Calculated properties

| compound | space group | method | remark | effective mass of electrons [m₀] |
|---|---|---|---|---|
| BeZn3S4 | I-42m | TASK | - | 0.34 |
| Ga2AlPSb2 | Imm2 | PBEsol | doubtful: the gap is so narrow that the bands may be inverted | 0.04 |
| Y2VBiO8 | I-4m2 | HLE16 | - | 1.05 |
| NaAgS | P4/nmm | mBEEF | doubtful: the cell isn't fully relaxed | 0.20 |
| RbNaH2I4 | I222 | HSE06 | - | 0.33 |
| NaAu3ZrSe4 | P-43m | mBJ | - | 0.18 |
| Sr2Pb | Fm-3m | PBEsol | - | 0.10 |
| KAlTe2 | C2 | PBEsol | - | 0.73 |
| Cd2SbI | I-42d | PBEsol | - | 0.07 |
| Ra2TlTaO6 | Fm-3m | r2SCAN | - | 0.34 |
| Sr2Lu2Cu2Se3S3 | Cm | WC | - | 0.56 |
| CuAg2C3N3Se2S | Cm | BLYP+U+D3(BJ) | - | 0.52 |